First-principles data

crystal; theory; remark; result
2D heterostructure MoS2/GaSe; HSE06 with r2SCAN's spin-orbit shift; -; "theoretical band gap Eg of GaSe 2.98 eV; theoretical band gap Eg of MoS2 2.07 eV"
orthorhombic BaPd(010)/tetragonal GeO2(100) interface; r2SCAN+rVV10 with HSE06 band edges; this method failed a lab check: a barrier's change between two metals on one substrate; "n-type barrier height -0.440 eV; p-type barrier height 4.19 eV"
Pm-3m ScF3(110) on Fd-3m MgAl2O4(110); r2SCAN+rVV10; -; "work of separation 2.15 J/m²; shortest interfacial contact distance 1.89 Å; interface dipole potential step ΔV 1.90 eV"
B2 NdHg(110)/tetragonal LaOF(001) interface; r2SCAN+rVV10 with HSE06 band edges; "this method failed a lab check: a barrier's change between two metals on one substrate; 4f levels left out"; "n-type barrier height 2.15 eV; p-type barrier height 4.25 eV"